DFT results

Within PBEsol+D3(BJ), rutile germanium(IV) oxide (space group P42/mnm) is found to have a bulk modulus of 212 GPa. In experiments on GeO2 (P42/mnm), the bulk modulus is 250 GPa (rutile type).